Relaxed structures from a DFT study of a Ge dangling bond (backed by three Ge) near the interface of GeO2 on Ge(110)

They can include metastable forms and reference structures, such as a clean host or a free molecule. Learned potentials proposed many of the starting structures, and made any amorphous part.

A reaction's end (Ge127H5O71, net moment 1 μB), relaxed in r2SCAN:
203
Lattice="11.3532 0 0 0 12.0419 0 -0.2367 0.3268 27.2834" pbc="T T T"
Ge 2.772 2.111 0.694
Ge 8.46 6.126 0.726
Ge 1.333 0.137 0.846
Ge 2.616 6.171 0.762
Ge 2.652 10.08 0.793
Ge 8.395 10.122 0.781
Ge 7.081 0.127 0.905
Ge 8.649 1.959 0.942
Ge 7.244 3.984 0.872
Ge 1.32 4.078 0.885
Ge 1.184 8.139 1.026
Ge 7.053 8.114 1.023
Ge 4.249 2.122 2.704
Ge 4.233 6.107 2.712
Ge 5.584 0.072 2.821
Ge 5.712 4.103 2.813
Ge 9.868 6.108 2.808
Ge 4.163 10.103 2.801
Ge 9.813 10.143 2.819
Ge -0.012 0.048 2.904
Ge 9.994 2.089 2.943
Ge -0.017 4.13 2.933
Ge 5.628 8.118 2.98
Ge 11.223 8.143 3.031
Ge 7.016 0.091 4.828
Ge 2.816 2.105 4.752
Ge 2.837 6.107 4.789
Ge 8.462 6.106 4.846
Ge 1.417 0.07 4.877
Ge 8.461 2.092 4.856
Ge 1.414 4.117 4.895
Ge 7.044 4.105 4.869
Ge 1.391 8.103 4.926
Ge 2.811 10.104 4.854
Ge 8.444 10.142 4.85
Ge 7.048 8.116 4.962
Ge 5.624 0.099 6.838
Ge 4.203 2.102 6.801
Ge 4.228 6.116 6.839
Ge 9.893 10.123 6.839
Ge -0.037 0.091 6.861
Ge 9.897 2.098 6.851
Ge -0.034 4.109 6.879
Ge 5.635 4.103 6.866
Ge 9.891 6.107 6.865
Ge -0.043 8.111 6.902
Ge 4.229 10.114 6.859
Ge 5.647 8.113 6.963
Ge 2.777 2.102 8.815
Ge 2.787 10.117 8.849
Ge 7.072 12.135 8.814
Ge 8.491 2.102 8.855
Ge 1.373 4.122 8.889
Ge 7.068 4.105 8.862
Ge 2.804 6.116 8.852
Ge 8.494 6.109 8.905
Ge 1.371 8.106 8.895
Ge 8.48 10.118 8.856
Ge 1.369 12.127 8.87
Ge 7.068 8.104 8.968
Ge 4.219 2.096 10.798
Ge 5.629 4.104 10.841
Ge 4.244 10.106 10.819
Ge 5.634 12.127 10.785
Ge 9.919 2.128 10.852
Ge -0.032 4.136 10.908
Ge 4.211 6.105 10.878
Ge -0.025 8.116 10.913
Ge 9.904 10.104 10.856
Ge -0.05 12.127 10.881
Ge 9.864 6.122 10.967
Ge 5.646 8.105 10.992
Ge 7.164 12.126 12.681
Ge 2.796 2.077 12.795
Ge 8.47 2.128 12.813
Ge 1.427 12.088 12.837
Ge 1.37 4.083 12.924
Ge 6.958 4.096 12.889
Ge 2.801 6.105 12.903
Ge 1.449 8.154 12.883
Ge 2.914 10.146 12.852
Ge 8.505 10.08 12.88
Ge 8.379 6.114 12.987
Ge 6.989 8.152 13.095
Ge 5.874 0.248 14.689
Ge 9.873 1.944 14.806
Ge 4.207 2.026 14.788
Ge -0.042 8.076 14.837
Ge -0.05 12 14.795
Ge 11.197 4.01 14.88
Ge 5.468 4.127 14.882
Ge 9.901 6.083 14.931
Ge 9.866 10.052 14.907
Ge 4.369 10.365 14.857
Ge 4.165 6.22 14.966
Ge 5.521 8.247 15.207
O 7.049 0.33 16.069
O 3.1 1.633 16.135
O 6.769 3.954 16.092
O 3.142 10.689 16.09
O 0.903 8.103 16.344
O 0.85 4.077 16.356
O 3.068 6.148 16.372
O 0.785 11.956 16.368
O 9.089 6.366 16.507
Ge 8.474 1.221 16.665
Ge 2.475 12.158 16.751
O 6.134 8.147 16.891
H 6.357 11.418 17.205
Ge 2.08 7.255 17.287
O 5.637 10.892 17.618
O 9.235 12.054 17.74
O 11.137 1.922 17.751
Ge 6.912 3.684 17.812
O 8.004 2.346 17.934
Ge 0.253 3.578 17.921
H 10.694 9.225 17.872
H 10.073 9.633 17.899
O 2.974 8.521 18.075
Ge 9.14 5.807 18.161
Ge 6.106 9.335 18.212
O 2.74 0.231 18.463
O 10.255 4.519 18.466
O 7.557 5.133 18.533
O 1.308 6.316 18.542
O 5.423 3.188 18.579
Ge 10.42 0.727 18.82
O 7.727 9.277 18.873
O 1.546 3.589 19.077
O 9.476 7.085 19.311
O 0.144 11.539 19.421
O 3.835 5.286 19.462
Ge 2.094 5.155 19.603
O 5.094 9.096 19.618
Ge 3.383 8.873 19.739
Ge 1.832 11.711 19.842
Ge 4.798 3.939 20.027
Ge 8.258 8.105 20.048
O 9.876 1.677 20.169
O 2.438 10.179 20.395
O 6.901 7.089 20.456
O 3.155 7.608 20.908
O 3.665 3.057 20.998
O 6.168 4.34 21.022
O 1.954 0.814 21.148
O 1.508 5.406 21.221
O 7.538 0.682 21.32
O 8.775 8.938 21.503
O 4.689 0.487 21.649
Ge 9.005 1.568 21.653
Ge 6.673 5.873 21.66
Ge 3.347 1.578 21.856
Ge 1.978 6.904 21.973
O 8.659 3.193 22.114
O 0.549 7.885 22.171
O 6.28 10.371 22.224
Ge 6.244 12.123 22.323
O 5.328 6.474 22.613
O 8.076 5.718 22.704
Ge 7.713 9.52 22.786
O 10.038 0.959 22.917
O 0.007 10.514 22.996
O 2.874 1.885 23.51
Ge 8.62 4.243 23.488
O 2.676 6.465 23.514
Ge 0.235 8.893 23.554
O 8.543 10.744 23.688
Ge 10.109 11.486 23.743
O 6.403 0.761 23.931
O 7.212 8.256 23.86
Ge 5.732 7.351 24.055
O 10.199 4.517 24.184
O 4.567 3.89 24.353
O 10.131 8.363 24.408
O 4.431 8.417 24.571
O 7.446 3.747 24.693
O 1.562 8.733 24.715
Ge 3.064 3.084 24.768
O 1.761 4.263 24.834
Ge 2.037 7.046 25.019
H 3.993 12.282 24.977
O 0.199 2.145 25.163
Ge 0.074 3.901 25.264
Ge 5.941 4.456 25.263
O 6.099 6.192 25.299
Ge 5.461 12.198 25.297
O 10.502 11.634 25.427
O 0.439 6.371 25.479
O 5.989 10.531 25.591
Ge 10.435 7.446 25.874
Ge 4.754 9.368 26.017
O 3.238 2.293 26.326
Ge 10.86 1.045 26.354
O 9.063 6.532 26.413
O 3.084 6.746 26.381
O 3.371 10.284 26.564
O 5.93 1.002 26.747
O 9.33 1.834 26.757
H 9.035 10.411 26.821
O 5.719 4.054 26.939
O 11.104 4.233 26.967
O 5.391 8.303 27.223
O 10.921 8.536 27.152

A reaction's end (Ge127H5O71, net moment 1 μB), relaxed in r2SCAN:
203
Lattice="11.3532 0 0 0 12.0419 0 -0.2367 0.3268 27.2834" pbc="T T T"
Ge 2.779 2.111 0.69
Ge 8.456 6.119 0.727
Ge 1.336 0.143 0.84
Ge 2.616 6.17 0.765
Ge 2.647 10.084 0.788
Ge 8.405 10.121 0.763
Ge 7.084 0.122 0.899
Ge 8.652 1.953 0.931
Ge 7.243 3.977 0.872
Ge 1.324 4.075 0.882
Ge 1.185 8.139 1.032
Ge 7.056 8.116 0.991
Ge 4.259 2.116 2.699
Ge 4.241 6.101 2.703
Ge 5.591 0.066 2.817
Ge 5.718 4.096 2.814
Ge 9.877 6.102 2.799
Ge 4.166 10.101 2.788
Ge 9.823 10.143 2.804
Ge -0.005 0.048 2.896
Ge 9.998 2.086 2.932
Ge -0.01 4.123 2.927
Ge 5.632 8.117 2.939
Ge 11.227 8.139 3.035
Ge 2.832 2.097 4.748
Ge 7.026 0.084 4.822
Ge 8.468 2.086 4.846
Ge 2.848 6.098 4.781
Ge 8.473 6.099 4.832
Ge 2.82 10.101 4.843
Ge 8.457 10.139 4.833
Ge 1.429 0.067 4.867
Ge 1.428 4.107 4.883
Ge 7.056 4.099 4.864
Ge 1.404 8.096 4.926
Ge 7.063 8.111 4.904
Ge -0.023 0.089 6.848
Ge 5.644 0.091 6.837
Ge 4.223 2.093 6.798
Ge 9.907 2.089 6.838
Ge 4.243 6.103 6.826
Ge 9.91 6.094 6.846
Ge 4.241 10.11 6.846
Ge 9.913 10.12 6.818
Ge -0.02 4.095 6.863
Ge 5.654 4.093 6.864
Ge -0.03 8.102 6.902
Ge 5.657 8.106 6.884
Ge 2.802 2.091 8.813
Ge 2.81 6.098 8.835
Ge 7.108 8.092 8.844
Ge 2.792 10.117 8.832
Ge 8.509 10.113 8.834
Ge 7.094 12.129 8.817
Ge 8.523 2.09 8.857
Ge 1.39 4.102 8.869
Ge 7.09 4.087 8.862
Ge 8.518 6.091 8.883
Ge 1.388 8.095 8.895
Ge 1.383 12.127 8.855
Ge 4.225 2.082 10.816
Ge 5.643 4.085 10.837
Ge 4.225 6.081 10.849
Ge 5.631 8.094 10.788
Ge 4.247 10.104 10.796
Ge 9.948 10.103 10.823
Ge 5.649 12.117 10.786
Ge 9.954 2.117 10.861
Ge 0.011 4.123 10.903
Ge 9.898 6.101 10.943
Ge 0.006 8.103 10.927
Ge 0.001 12.116 10.888
Ge 7.17 12.12 12.692
Ge 2.804 2.058 12.826
Ge 8.478 2.122 12.809
Ge 7.04 8.13 12.755
Ge 8.519 10.075 12.805
Ge 1.414 4.095 12.932
Ge 6.945 4.082 12.903
Ge 2.87 6.123 12.919
Ge 8.387 6.095 12.939
Ge 1.491 8.14 12.907
Ge 3.006 10.098 12.892
Ge 1.48 12.04 12.861
Ge 5.891 0.207 14.72
Ge 9.89 1.943 14.794
Ge 4.206 1.968 14.829
Ge -0.01 8.08 14.847
Ge 9.898 10.034 14.818
Ge -0.027 11.998 14.796
Ge 11.194 4.03 14.86
Ge 5.442 4.102 14.917
Ge 9.893 6.11 14.906
Ge 4.472 10.265 14.933
Ge 4.214 6.254 15.017
H 7.057 8.184 15.302
Ge 5.567 8.186 15.691
H 8.99 10.045 16.05
O 3.111 10.623 16.021
O 7.02 0.385 16.122
O 6.777 3.998 16.099
O 3.136 1.545 16.202
O 0.839 4.107 16.34
O 2.999 6.326 16.332
O 0.776 8.16 16.446
O 0.775 11.937 16.388
O 9.06 6.385 16.477
Ge 8.473 1.256 16.654
Ge 2.477 12.062 16.774
Ge 2.038 7.374 17.344
H 6.356 11.382 17.317
O 5.59 8.008 17.472
O 5.587 10.829 17.559
O 9.208 12.097 17.749
O 11.111 1.974 17.757
Ge 6.939 3.731 17.815
O 8.061 2.418 17.914
Ge 0.248 3.627 17.912
Ge 9.143 5.873 18.147
O 2.825 8.671 18.206
O 10.296 4.625 18.484
O 7.576 5.18 18.545
Ge 5.911 9.398 18.496
O 2.729 12.075 18.495
O 5.455 3.21 18.58
O 1.325 6.352 18.571
Ge 10.368 0.796 18.829
O 1.569 3.614 19.037
O 7.587 9.385 19.005
O 9.436 7.219 19.237
O 0.059 11.588 19.439
O 3.852 5.306 19.466
Ge 2.112 5.17 19.599
Ge 3.214 8.959 19.888
O 4.886 9.42 19.9
Ge 1.738 11.715 19.889
Ge 4.818 3.959 20.023
Ge 8.225 8.164 20.076
O 9.824 1.751 20.174
O 6.874 7.134 20.478
O 2.191 10.183 20.579
O 3.083 7.596 20.95
O 3.695 3.069 20.995
O 6.189 4.364 21.014
O 1.919 0.899 21.111
O 1.508 5.352 21.224
O 7.511 0.69 21.324
O 8.77 8.945 21.549
O 4.652 0.469 21.656
Ge 8.975 1.58 21.666
Ge 6.669 5.896 21.669
Ge 3.335 1.596 21.843
Ge 1.924 6.849 22.005
O 8.614 3.189 22.162
O 0.476 7.801 22.207
O 6.274 10.382 22.266
Ge 6.216 12.133 22.331
O 5.316 6.474 22.622
O 8.076 5.737 22.706
Ge 7.704 9.534 22.831
O 10.041 0.94 22.887
O -0.024 10.484 22.971
O 2.86 1.901 23.497
Ge 8.609 4.267 23.511
O 2.658 6.44 23.535
Ge 0.201 8.871 23.552
O 8.534 10.755 23.735
Ge 10.11 11.481 23.737
O 6.375 0.794 23.93
O 7.193 8.259 23.888
Ge 5.709 7.357 24.063
O 10.198 4.534 24.185
O 4.565 3.888 24.354
O 10.106 8.367 24.433
O 4.404 8.428 24.559
O 7.447 3.782 24.729
O 1.543 8.731 24.699
Ge 3.057 3.088 24.765
O 1.756 4.266 24.847
Ge 2.026 7.053 25.03
H 3.973 12.3 24.983
O 0.185 2.151 25.146
Ge 0.068 3.906 25.266
Ge 5.924 4.466 25.277
O 6.067 6.202 25.312
Ge 5.441 12.219 25.297
O 10.542 11.632 25.412
O 0.433 6.374 25.497
O 5.972 10.549 25.569
Ge 10.425 7.443 25.89
Ge 4.742 9.383 25.999
Ge 10.868 1.048 26.344
O 3.236 2.289 26.318
O 9.06 6.515 26.416
O 3.081 6.76 26.386
O 3.358 10.29 26.554
O 9.325 1.815 26.745
O 5.92 1.007 26.753
H 9.044 10.422 26.802
O 5.701 4.06 26.952
O 11.1 4.221 26.972
O 5.4 8.311 27.185
O 10.911 8.53 27.17

A reaction's end (Ge127H5O71, net moment 1 μB), relaxed in r2SCAN:
203
Lattice="11.3532 0 0 0 12.0419 0 -0.2367 0.3268 27.2834" pbc="T T T"
Ge 2.769 2.112 0.691
Ge 8.459 6.128 0.723
Ge 1.331 0.139 0.844
Ge 2.614 6.172 0.759
Ge 2.65 10.081 0.791
Ge 8.393 10.124 0.778
Ge 7.079 0.128 0.902
Ge 8.647 1.96 0.94
Ge 7.242 3.986 0.869
Ge 1.318 4.08 0.882
Ge 1.182 8.141 1.024
Ge 7.051 8.116 1.021
Ge 4.247 2.123 2.701
Ge 4.23 6.108 2.709
Ge 5.581 0.074 2.818
Ge 5.709 4.104 2.81
Ge 9.866 6.109 2.805
Ge 4.161 10.105 2.799
Ge 9.811 10.145 2.817
Ge -0.014 0.049 2.902
Ge 9.992 2.091 2.941
Ge -0.019 4.131 2.93
Ge 5.626 8.119 2.977
Ge 11.22 8.144 3.028
Ge 2.813 2.106 4.749
Ge 7.013 0.092 4.826
Ge 2.835 6.108 4.787
Ge 8.46 6.107 4.844
Ge 8.441 10.144 4.848
Ge 1.415 0.071 4.875
Ge 8.458 2.094 4.853
Ge 1.411 4.118 4.892
Ge 7.042 4.106 4.866
Ge 1.389 8.104 4.924
Ge 2.809 10.105 4.851
Ge 7.046 8.117 4.959
Ge 5.621 0.101 6.835
Ge 4.2 2.103 6.798
Ge 9.894 2.099 6.848
Ge 4.225 6.117 6.836
Ge 9.89 10.124 6.836
Ge -0.039 0.092 6.858
Ge -0.037 4.111 6.876
Ge 5.632 4.104 6.864
Ge 9.888 6.108 6.863
Ge -0.046 8.112 6.9
Ge 4.226 10.115 6.857
Ge 5.645 8.114 6.961
Ge 2.774 2.103 8.812
Ge 2.801 6.118 8.849
Ge 2.784 10.118 8.847
Ge 7.069 12.136 8.811
Ge 8.488 2.103 8.853
Ge 1.371 4.123 8.886
Ge 7.065 4.106 8.86
Ge 8.491 6.111 8.903
Ge 1.368 8.107 8.893
Ge 8.477 10.119 8.853
Ge 1.366 12.129 8.867
Ge 7.065 8.105 8.965
Ge 4.216 2.098 10.795
Ge 9.916 2.13 10.85
Ge 5.626 4.105 10.839
Ge 4.241 10.107 10.817
Ge 5.631 12.128 10.782
Ge -0.035 4.137 10.905
Ge 4.208 6.106 10.875
Ge -0.027 8.117 10.911
Ge 9.901 10.106 10.853
Ge -0.053 12.128 10.879
Ge 9.861 6.124 10.965
Ge 5.643 8.106 10.989
Ge 7.16 12.128 12.678
Ge 2.793 2.078 12.793
Ge 8.467 2.129 12.811
Ge 1.424 12.09 12.835
Ge 1.368 4.084 12.922
Ge 6.955 4.098 12.887
Ge 2.798 6.107 12.9
Ge 1.446 8.155 12.881
Ge 2.912 10.148 12.85
Ge 8.502 10.082 12.877
Ge 8.376 6.116 12.985
Ge 6.985 8.153 13.093
Ge 5.871 0.25 14.687
Ge 9.871 1.946 14.803
Ge 4.204 2.028 14.786
Ge -0.045 8.078 14.836
Ge -0.053 12.002 14.793
Ge 11.195 4.011 14.878
Ge 5.465 4.128 14.88
Ge 9.899 6.084 14.929
Ge 9.862 10.054 14.903
Ge 4.366 10.367 14.855
Ge 4.162 6.222 14.964
Ge 5.518 8.249 15.205
O 7.046 0.331 16.066
O 3.096 1.635 16.132
O 6.766 3.955 16.091
O 3.14 10.691 16.089
O 0.899 8.106 16.343
O 0.846 4.079 16.354
O 3.062 6.15 16.367
O 0.782 11.956 16.365
O 9.087 6.366 16.505
Ge 8.472 1.223 16.662
Ge 2.473 12.16 16.749
O 6.132 8.148 16.889
H 6.356 11.418 17.201
Ge 2.076 7.257 17.285
O 5.636 10.893 17.616
O 11.134 1.923 17.748
O 9.232 12.055 17.737
Ge 6.909 3.685 17.81
O 8.001 2.347 17.932
Ge 0.25 3.578 17.919
H 10.691 9.234 17.875
H 10.061 9.627 17.901
O 2.973 8.522 18.072
Ge 9.138 5.807 18.16
Ge 6.104 9.336 18.21
O 2.737 0.233 18.461
O 10.253 4.52 18.467
O 7.555 5.134 18.532
O 1.305 6.318 18.54
O 5.42 3.189 18.577
Ge 10.418 0.727 18.817
O 7.725 9.277 18.871
O 1.544 3.59 19.075
O 9.475 7.085 19.309
O 0.142 11.539 19.418
O 3.832 5.287 19.46
Ge 2.091 5.156 19.601
O 5.092 9.097 19.616
Ge 3.381 8.874 19.736
Ge 1.83 11.712 19.839
Ge 4.795 3.94 20.024
Ge 8.256 8.106 20.045
O 9.874 1.676 20.166
O 2.435 10.18 20.392
O 6.899 7.09 20.453
O 3.153 7.609 20.906
O 3.663 3.058 20.996
O 6.165 4.341 21.02
O 1.951 0.815 21.146
O 1.504 5.408 21.218
O 7.535 0.684 21.317
O 8.773 8.939 21.501
O 4.686 0.487 21.646
Ge 9.002 1.569 21.65
Ge 6.67 5.875 21.657
Ge 3.344 1.579 21.853
Ge 1.975 6.906 21.97
O 8.656 3.195 22.109
O 0.547 7.888 22.167
O 6.278 10.371 22.221
Ge 6.241 12.124 22.32
O 5.325 6.477 22.61
O 8.073 5.719 22.701
Ge 7.711 9.521 22.783
O 10.034 0.961 22.915
O 0.005 10.516 22.993
O 2.872 1.886 23.507
Ge 8.618 4.244 23.484
O 2.674 6.467 23.511
Ge 0.233 8.896 23.551
O 8.54 10.746 23.684
Ge 10.107 11.488 23.74
O 6.401 0.762 23.928
O 7.21 8.258 23.858
Ge 5.731 7.353 24.052
O 10.197 4.518 24.181
O 4.565 3.891 24.35
O 10.13 8.366 24.406
O 4.429 8.418 24.569
O 7.444 3.748 24.689
O 1.56 8.736 24.712
Ge 3.062 3.086 24.765
O 1.759 4.264 24.83
Ge 2.035 7.049 25.016
H 3.991 12.283 24.975
O 0.197 2.146 25.161
Ge 0.072 3.902 25.26
Ge 5.939 4.457 25.259
O 6.097 6.193 25.296
Ge 5.459 12.199 25.295
O 10.5 11.635 25.425
O 0.437 6.373 25.476
O 5.987 10.532 25.589
Ge 10.433 7.448 25.871
Ge 4.752 9.369 26.015
O 3.237 2.294 26.323
Ge 10.858 1.047 26.351
O 9.062 6.534 26.41
O 3.082 6.748 26.378
O 3.369 10.285 26.562
O 5.93 1.004 26.744
O 9.328 1.835 26.755
H 9.035 10.414 26.82
O 5.717 4.055 26.935
O 11.102 4.235 26.964
O 5.39 8.304 27.22
O 10.919 8.538 27.15

A reaction's end (Ge127H5O71, net moment 1 μB), relaxed in r2SCAN:
203
Lattice="11.3532 0 0 0 12.0419 0 -0.2367 0.3268 27.2834" pbc="T T T"
Ge 2.771 2.111 0.689
Ge 8.46 6.127 0.723
Ge 1.332 0.137 0.845
Ge 2.615 6.171 0.758
Ge 2.652 10.08 0.791
Ge 8.394 10.123 0.781
Ge 7.08 0.127 0.902
Ge 8.646 1.96 0.94
Ge 7.242 3.986 0.868
Ge 1.32 4.078 0.882
Ge 1.183 8.139 1.025
Ge 7.052 8.114 1.021
Ge 4.247 2.12 2.701
Ge 4.231 6.105 2.709
Ge 5.583 0.071 2.82
Ge 5.71 4.101 2.81
Ge 9.867 6.107 2.805
Ge 4.162 10.102 2.799
Ge 9.812 10.142 2.819
Ge -0.013 0.047 2.903
Ge 9.992 2.088 2.941
Ge -0.018 4.128 2.93
Ge 5.626 8.116 2.977
Ge 11.221 8.141 3.029
Ge 2.815 2.101 4.75
Ge 7.014 0.088 4.828
Ge 2.836 6.104 4.786
Ge 8.46 6.103 4.843
Ge 1.416 0.067 4.877
Ge 8.46 2.089 4.855
Ge 1.413 4.113 4.892
Ge 7.043 4.102 4.866
Ge 1.39 8.1 4.924
Ge 2.81 10.101 4.852
Ge 8.443 10.14 4.851
Ge 7.047 8.113 4.959
Ge 5.623 0.095 6.839
Ge 4.202 2.097 6.8
Ge 9.896 2.093 6.849
Ge 4.226 6.111 6.835
Ge 9.891 10.118 6.839
Ge -0.038 0.086 6.86
Ge -0.036 4.105 6.876
Ge 5.633 4.098 6.864
Ge 9.889 6.103 6.862
Ge -0.045 8.106 6.901
Ge 4.226 10.11 6.857
Ge 5.645 8.109 6.96
Ge 2.774 2.096 8.813
Ge 2.8 6.111 8.846
Ge 2.784 10.113 8.846
Ge 7.072 12.13 8.817
Ge 8.49 2.097 8.854
Ge 1.371 4.116 8.886
Ge 7.066 4.097 8.861
Ge 8.49 6.103 8.901
Ge 1.369 8.1 8.894
Ge 8.479 10.113 8.855
Ge 1.364 12.123 8.871
Ge 7.067 8.099 8.964
Ge 4.212 2.088 10.799
Ge 5.624 4.095 10.838
Ge 4.241 10.102 10.816
Ge 5.632 12.122 10.787
Ge 9.914 2.123 10.853
Ge -0.036 4.13 10.905
Ge 4.211 6.095 10.869
Ge -0.025 8.11 10.912
Ge 9.897 10.097 10.854
Ge -0.055 12.121 10.882
Ge 9.861 6.117 10.961
Ge 5.64 8.099 10.986
Ge 7.157 12.127 12.69
Ge 2.785 2.065 12.794
Ge 8.464 2.128 12.815
Ge 2.916 10.141 12.848
Ge 1.415 12.077 12.846
Ge 1.367 4.076 12.92
Ge 6.946 4.094 12.893
Ge 2.803 6.096 12.89
Ge 1.459 8.139 12.88
Ge 8.491 10.074 12.854
Ge 8.374 6.108 12.98
Ge 6.982 8.144 13.091
Ge 5.866 0.254 14.7
Ge 9.863 1.945 14.811
Ge 4.192 2.024 14.79
Ge -0.029 8.066 14.818
Ge 9.891 10.033 14.846
Ge -0.058 12.005 14.8
Ge 11.195 4.008 14.877
Ge 5.451 4.129 14.889
Ge 9.902 6.082 14.917
Ge 4.367 10.365 14.856
Ge 4.149 6.225 14.964
Ge 5.516 8.244 15.205
O 7.031 0.357 16.088
O 3.071 1.626 16.125
O 6.762 3.957 16.09
H 8.986 10.018 16.08
O 3.12 10.685 16.071
O 3.022 6.183 16.346
O 0.845 4.077 16.353
O 0.846 8.127 16.372
O 0.764 11.938 16.379
O 9.089 6.374 16.491
Ge 8.466 1.236 16.678
Ge 2.459 12.148 16.748
O 6.125 8.135 16.89
H 6.34 11.421 17.212
Ge 2.049 7.284 17.287
O 5.617 10.876 17.593
O 11.139 1.925 17.756
Ge 6.913 3.704 17.811
O 9.223 12.068 17.753
O 8.011 2.372 17.942
Ge 0.249 3.583 17.92
H 10.568 9.414 18.016
Ge 9.145 5.824 18.148
O 2.96 8.54 18.073
Ge 6.099 9.328 18.205
O 10.254 4.532 18.461
O 7.559 5.158 18.522
O 1.299 6.33 18.544
O 2.739 12.26 18.457
O 5.422 3.204 18.575
Ge 10.419 0.73 18.824
O 7.725 9.291 18.857
O 1.546 3.601 19.072
O 9.487 7.117 19.282
O 0.141 11.53 19.413
O 3.832 5.298 19.456
Ge 2.09 5.167 19.598
O 5.091 9.089 19.613
Ge 3.378 8.878 19.738
Ge 1.83 11.711 19.84
Ge 4.796 3.952 20.023
Ge 8.266 8.125 20.033
O 9.889 1.677 20.179
O 6.918 7.1 20.449
O 2.443 10.187 20.407
O 3.148 7.611 20.903
O 3.668 3.068 20.997
O 6.171 4.355 21.011
O 1.95 0.826 21.136
O 1.504 5.411 21.217
O 7.537 0.69 21.316
O 8.779 8.959 21.49
O 4.686 0.494 21.639
Ge 9.004 1.574 21.655
Ge 6.679 5.886 21.651
Ge 3.344 1.586 21.848
Ge 1.973 6.909 21.971
O 8.655 3.201 22.108
O 0.546 7.892 22.169
O 6.278 10.378 22.215
Ge 6.24 12.131 22.316
O 5.33 6.486 22.599
O 8.078 5.725 22.7
Ge 7.712 9.529 22.775
O 10.03 0.968 22.926
O 0.004 10.521 22.996
O 2.872 1.889 23.503
Ge 8.619 4.249 23.484
O 2.675 6.47 23.511
Ge 0.234 8.9 23.554
O 8.539 10.749 23.684
Ge 10.105 11.491 23.744
O 7.212 8.261 23.846
O 6.398 0.766 23.926
Ge 5.732 7.358 24.044
O 10.198 4.517 24.181
O 4.565 3.894 24.348
O 10.13 8.37 24.408
O 4.431 8.422 24.565
O 7.443 3.751 24.687
O 1.561 8.739 24.713
Ge 3.063 3.087 24.763
O 1.759 4.265 24.829
Ge 2.035 7.051 25.016
H 3.991 12.284 24.975
O 0.199 2.144 25.163
Ge 0.073 3.901 25.261
Ge 5.939 4.461 25.256
O 6.099 6.197 25.287
Ge 5.458 12.201 25.294
O 10.498 11.635 25.429
O 0.438 6.376 25.475
O 5.989 10.534 25.587
Ge 10.434 7.449 25.872
Ge 4.755 9.37 26.013
O 3.237 2.294 26.32
Ge 10.859 1.047 26.354
O 9.062 6.535 26.41
O 3.083 6.75 26.378
O 3.372 10.284 26.562
O 5.93 1.003 26.744
O 9.329 1.838 26.756
H 9.036 10.411 26.823
O 5.717 4.061 26.933
O 11.103 4.236 26.963
O 5.393 8.303 27.216
O 10.92 8.538 27.152
